First-principles data

crystal  symmetry  case  theory  remark  result
In5GaP4Sb2  #21  Sb_In⁰ (site 1 of 3), 24 atoms/cell  r2SCAN  -  avg. 1NN radial relaxation around the defect (+ outward, − inward) 0.112 Å; maximum displacement of a host atom from its unrelaxed position 0.196 Å
Ni5SnSe2  #139  2D sheet, layer number N = 1  HSE06  -  theoretical Eg 0.00 eV
Pb3SnSe4  Pmn21  neutral Pb-on-Se antisite (site 3 of 3), 32-atom cell, from the pure elements  HSE06  doubtful: it includes the strain energy of another functional's geometry  E_f 2.83 eV
Nb4RhPt3  #123  Zr_Nb (next to 4 Nb and 8 Pt), substituted fraction x = 1/16  PBEsol  -  average DOS within approximately ±0.4 eV of the Fermi level 0.692 states/eV per atom
BaSe3  Cmcm  (001) surface, 8.8 Å film  LDA  doubtful: it includes the strain energy of another functional's geometry  surface energy σ 0.32 J m⁻²
WAl3  #139  -  EAM (force field)  -  volume per atom 16.8 Å³/atom
La5YNi4Au4  P-1  -  HSE06  -  enthalpy of formation -0.62 eV/atom
SiGe3S4Se4  P1  -  HSE06+D3  -  SiSSe–GeSSe mixing energy (P21/c endmembers as reference) 0.201 meV atom⁻¹
Co2Pt2NiAl  #12  -  PBEsol  -  lowest optical-branch frequency at the BZ center (negative for an imaginary mode) 102.0 1/cm
CsK2Au2  -  (100) film, about 10 Å thick (on the ordered crystal's own axes), with Na for the outermost K  HSE06  -  work function 2.44 eV
zircon-type yttrium vanadate  -  Br_O, substituted fraction x = 1/24  DD-PBE0  -  theoretical energy of the lowest unoccupied state relative to the highest occupied state 2.996 eV; total magnetic moment per cell 1 μ_B; largest single-site spin moment (m_max) 0.904 μ_B
Ir2RhNiAl4  #99  -  LDA  -  average DOS within approximately ±0.4 eV of the Fermi level 0.331 states/eV per atom
TaNbMo2P4  #156  -  PBEsol  -  lattice parameter a 3.241 Å; unit cell dimension c 26.04 Å
ScRh6Ga5  #65  (010) face, 6.4 Å thick film  optB88-vdW  doubtful: it includes the strain energy of another functional's geometry  surface energy σ 1.47 J m⁻²
Ta4MoCr  #123  -  r2SCAN  -  lattice parameter a 3.183 Å; unit cell dimension c 9.756 Å
Ga4BAs3Sb2  #160  -  MACE-MPA-0 (machine-learned potential)  -  enthalpy of formation -0.10 eV/atom